PBEsol gives TiNbAl2 (Pmmm) a density of states within about 0.2 eV of the Fermi level of 0.658 states/eV per atom and a mean Fermi velocity of 3.853 10⁵ m/s. AM05 gives cubic TaAg$_{3}$ (Pm$\bar{3}$m, cubic) (+3% uniaxial strain along [111]) a density of states within about 0.2 eV of the Fermi level of 1.817 states/eV per atom and a uniaxial stress, positive in tension of 4.653 GPa. rVV10 predicts that hexagonal FeNbS$_{2}$Se$_{2}$ (P$\bar{6}$m2, hexagonal) has a density of states within about 0.2 eV of the Fermi level of 0.708 states/eV per atom, a spin polarisation near the Fermi level of -16.60 % and a largest spin moment on one atom of 1.631 μB. PBEsol predicts that CuNi3Sn2Bi (Cm) has a density of states within about 0.2 eV of the Fermi level of 0.511 states/eV per atom. r2SCAN predicts that Ta2Nb3C5 (Amm2) has a density of states within about 0.2 eV of the Fermi level of 0.788 states/eV per atom. PBE+D3(BJ) predicts that trigonal InGa$_{3}$Te$_{4}$ (P3m1, trigonal) (+1.5% biaxial strain in the (0001) plane) (remark: doubtful) has a density of states within about 0.2 eV of the Fermi level of 0.022 states/eV per atom. WC gives tetragonal TiVMnFe (P4mm, tetragonal) (remark: doubtful: the average over energy may be far from the value at the Fermi level itself, and can even change the other way) a density of states within about 0.2 eV of the Fermi level of 0.285 states/eV per atom. PBE gives D0a TaNi$_{3}$ (-1.2% uniaxial strain along [010]) a density of states within about 0.2 eV of the Fermi level of 0.618 states/eV per atom, an energy relative to the unstrained cell of 1.787 meV/atom and a uniaxial stress, positive in tension of -3.796 GPa. optB86b-vdW gives InNaSe (P4/mmm) (remark: doubtful) a density of states within about 0.2 eV of the Fermi level of 0.341 states/eV per atom. PBE gives A15 Mo$_{3}$Ga a density of states within about 0.2 eV of the Fermi level of 0.451 states/eV per atom. SCAN predicts that trigonal InBSb$_{2}$ (P3m1, trigonal) has a density of states within about 0.2 eV of the Fermi level of 0.225 states/eV per atom and a mean Fermi velocity of 4.627 10⁵ m/s. PBEsol predicts that NiAs-type NiBi (P63/mmc) has a density of states within about 0.2 eV of the Fermi level of 0.636 states/eV per atom, a mean Fermi velocity of 6.206 10⁵ m/s, a Drude plasma energy (mean over directions) of 6.492 eV, a Drude plasma energy (in the basal plane) of 6.798 eV, a Drude plasma energy (along c) of 5.832 eV and a resistivity times mean free path, ρλ (mean over directions) of 8.726 10⁻¹⁶ Ω m².